Formula, Case, Method, Remark, ²H NMR quadrupolar coupling parameter C_Q [MHz], Asymmetry parameter η of the electric field gradient tensor
a-InGaZnO4 (cooling rate 270 K/ps), "H atom (neighbours Ga at 1.55 Å (which has 3 O); nearest O at 2.71 and 2.74 Å) at interstitial H (charge -1; as H on metal; nearest metals Ga at 1.6 Å, Zn at 3.0 Å, In at 3.0 Å, Zn at 3.1 Å and Ga at 3.2 Å)", LAK on r2SCAN geometries, "such values missed their lab check, which had only other elements; a learned potential made the glass; usually not the lowest form at this charge; includes a lasting rearrangement of the glass", 0.083, 0.03